AM05 run on SrNiSnGe2 [I4mm] finished: calculated band gap = 0.00 eV
DFT-r2SCAN run on ordered NaAgCl1.5Br0.5 [P4/mmm, tetragonal] finished: calculated band gap = 1.63 eV